O vacancy near the SiO2/4H-SiC(11-20) interface, 2.0 Å from interface 1 in a-SiO2, coordinated by 2 Si
functional: HSE06
remark: one site in one model; a metastable level; this method missed its lab check; includes rebonding
vertical charge transition level (charge +2 to +1) above the valence-band maximum of 4H-SiC: 2.52 eV
reorganisation energy released in charge state +1 after vertical charge transition from +2: 2.46 eV
mass-weighted structural difference between the equilibrium geometries in charge states +2 and +1: 11.3 amu^½ Å